{"compound": "AlInO3", "space_group": "R3c", "method": "DFT (r2SCAN)", "hole mass (harmonic mean over directions) [m_e]": 2.738}
{"compound": "Co2AgNaO4", "space_group": "C2/m", "method": "DFT (PBE)", "remark": "doubtful", "hole mass (harmonic mean over directions) [m_e]": 3.473}
{"compound": "AlGa3N4", "space_group": "Cm", "method": "mBJ", "hole mass (harmonic mean over directions) [m_e]": 0.735}
{"compound": "LuLaO3", "space_group": "P3m1", "method": "DFT (PBE)", "remark": "doubtful", "hole mass (harmonic mean over directions) [m_e]": 1.143}